| compound | symmetry | case | method | remark | result | observed |
|---|---|---|---|---|---|---|
| YbPd2Si(010) surface | Pnma | slab thickness = 10.3 Å | optPBE-vdW | 4f levels left out | theoretical energy band gap 0.00 eV | - |
| L21 MnCo2Sn | - | - | DFT-LDA | - | N(E) within ~0.4 eV of EF 0.508 states/eV per atom; DOS spin polarization near EF 31.37 %; largest atomic spin magnetic moment 2.981 μ_B | ordered moment = 4 μB (L2_1, for Mn) |
| Ti3PdAl2 | - | (100) film, about 10 Å thick ({110} on the underlying tetragonal axes), with Zn for the outermost Al | DFT (PBEsol) | - | vacuum work function 3.90 eV | - |
| InGaS2Se(010) surface | Cm | slab thickness = 7.6 Å | r²SCAN+SOC | - | E_vac − E_CBM 4.12 eV | - |